BaBeSbH (P3m1) was studied in LDA, where its hole mass (harmonic mean over directions) equals 1.161 m_e.
Within TM, YAsO3 (#160) is found to have a hole mass (harmonic mean over directions) of 2.284 m_e.
Within r2SCAN+D3(BJ), RbTlCuAuI4 (C2) is found to have a hole mass (harmonic mean over directions) of 1.759 m_e.
CdSrF4 (#36) was studied in r2SCAN (remark: doubtful), where its hole mass (harmonic mean over directions) equals 3.075 m_e.
Within mBEEF, PbK2Cl6 (#164) (remark: doubtful) is found to have a hole mass (harmonic mean over directions) of 1.852 m_e.
Within PBEsol, KMgVO4 (Cmcm) is found to have a hole mass (harmonic mean over directions) of 2.049 m_e.
Zn2Li2RbCsS4 (#5) was studied in HSE06, where its hole mass (harmonic mean over directions) equals 0.702 m_e and its energy of mixing from RbLiZnS2 and CsLiZnS2 in the C2/c structure equals 3.200 meV/atom.
CdGaAsS (R3m) was studied in PBEsol, where its hole mass (harmonic mean over directions) equals 0.095 m_e, its shear modulus (Hill average) equals 29.49 GPa, its Young's modulus (Hill average) equals 76.83 GPa, its elastic constant C11 equals 108.7 GPa and its elastic constant C12 equals 42.39 GPa.
Be2Zn3STe4 (R3m) was studied in PBEsol, where its hole mass (harmonic mean over directions) equals 0.255 m_e, its shear modulus (Hill average) equals 23.65 GPa, its Young's modulus (Hill average) equals 62.27 GPa, its elastic constant C11 equals 83.68 GPa and its elastic constant C12 equals 46.33 GPa.
Within r2SCAN, AlGaSrTe2S2 (#30) (remark: doubtful) is found to have a hole mass (harmonic mean over directions) of 1.034 m_e.
Au2AlBSe4 (I-4) was studied in r2SCAN+D4 (remark: doubtful), where its hole mass (harmonic mean over directions) equals 0.309 m_e.
Within LDA, Mg2Ge2AsP3 (C2) is found to have a hole mass (harmonic mean over directions) of 0.236 m_e and an energy of mixing from MgGeP2 and MgGeAs2 in the I-42d structure of 2.797 meV/atom.
AgScS2 (#5) was studied in r2SCAN, where its hole mass (harmonic mean over directions) equals 0.625 m_e.
Within r2SCAN+D4, CaLi2OS (#123) is found to have a hole mass (harmonic mean over directions) of 0.761 m_e.
Within HSE06, Al4In3SbAs6 (#8) is found to have a hole mass (harmonic mean over directions) of 0.314 m_e.
Within r2SCAN+D3(BJ)-ATM, Zn4BeS3Te2 (#160) is found to have a hole mass (harmonic mean over directions) of 0.329 m_e.
CsRbTe (P42/mmc) was studied in r2SCAN, where its hole mass (harmonic mean over directions) equals 2.000 m_e and its energy relative to the P4/nmm structure equals 9.45 meV/atom.
In3Sc2YS6 (#12) was studied in r2SCAN, where its hole mass (harmonic mean over directions) equals 0.299 m_e.
Within MVS, SnGe3Se8 (#81) is found to have a hole mass (harmonic mean over directions) of 0.533 m_e.
Within r2SCAN, LaSrPSe (#160) is found to have a hole mass (harmonic mean over directions) of 0.701 m_e.
La2ZnPtO6 (R-3) was studied in optB86b-vdW, where its hole mass (harmonic mean over directions) equals 1.893 m_e.
Within vdW-DF2, Al5P2As3 (#119) is found to have a hole mass (harmonic mean over directions) of 0.282 m_e.
BiAlS3 (P21/m) was studied in r2SCAN-L, where its hole mass (harmonic mean over directions) equals 0.558 m_e.
Within r2SCAN, InMoO4 (#65) is found to have a hole mass (harmonic mean over directions) of 1.457 m_e.
Within LDA+U, CdZnMgSe3 (#1) is found to have a hole mass (harmonic mean over directions) of 0.295 m_e.
In3Al2GaP5Bi (#8) was studied in r2SCAN, where its hole mass (harmonic mean over directions) equals 0.178 m_e, its highest zone-centre vibration of the computed cell equals 427.8 cm⁻¹ and its energy of mixing from In3Al3P5Bi and In3Ga3P5Bi in the Cm structure equals 1.661 meV/atom.
CdCa2O3 (#71) was studied in vdW-DF3-opt2, where its hole mass (harmonic mean over directions) equals 1.522 m_e.
Within HSE06, Fr2K2OI2 (I4/mmm) (remark: doubtful) is found to have a hole mass (harmonic mean over directions) of 2.969 m_e.
Within r2SCAN, BaSrCdAs2 (Cmc21) is found to have a hole mass (harmonic mean over directions) of 0.293 m_e.
Mg2Sr3BaAs4 (#8) was studied in PBEsol, where its hole mass (harmonic mean over directions) equals 0.377 m_e, its shear modulus (Hill average) equals 24.45 GPa, its Young's modulus (Hill average) equals 61.17 GPa, its Poisson's ratio (Hill average) equals 0.251 and its longitudinal speed of sound in a polycrystal equals 4.143 km/s.
Within MN12-L, MgZnGa4O8 (F-43m) (remark: doubtful) is found to have a hole mass (harmonic mean over directions) of 2.966 m_e.
BiCd2YO6 (#146) was studied in MGGAC, where its hole mass (harmonic mean over directions) equals 3.328 m_e.